Computed values

Ni4Mo3Ta3Ru6 in #42 | N12 (remark: doubtful: it includes the strain energy of another functional's geometry) | enthalpy of mixing ΔH_mix from the P4mm end members Ru3Mo3Ni2 and Ru3Ta3Ni2: -24.76 meV atom⁻¹